{"formula": "Ba5SrLa2In8 intermetallic", "sg": "#139", "xc": "SevenNet-0 (machine-learned potential)", "remark": "doubtful: the cell and its end members may not have kept one structure", "ΔH_mix relative to Sr3LaIn4 (P4/mmm) and Ba3LaIn4 (P4/mmm) [meV per atom]": -0.887}